Simulation summary

Q: What does DFT (LDA) give for a neutral scandium vacancy (V_Sc) (site 3 of 3) in Sc5N4 (R-3m, #166) (cell size N_atoms = 36)?
A: The density of states within about 0.4 eV of the Fermi level is 0.248 states/eV per atom.